Calculated properties

r2SCAN, with a whole hole predicts that Ba2Ti2Fe2As4O (I4/mmm) (remark: may be 1 to 2 eV off in a magnet with no gap) has a position of the lowest-energy peak in the oxygen K-edge X-ray absorption spectrum calculated with a full 1s core hole of 531.7 eV, an O K-edge energy at the first inflection point (full core hole) of 531.1 eV and a photon energy of the most intense O 1s NEXAFS resonance with a full core hole of 531.7 eV. r2SCAN, with a whole hole predicts that orthorhombic RuTiO4 (Cmmm) (remark: may be 1 to 2 eV off in a magnet with no gap) has a position of the lowest-energy peak in the oxygen K-edge X-ray absorption spectrum calculated with a full 1s core hole of 530.7 eV, an O K-edge energy at the first inflection point (full core hole) of 529.3 eV and a photon energy of the most intense O 1s NEXAFS resonance with a full core hole of 533.2 eV.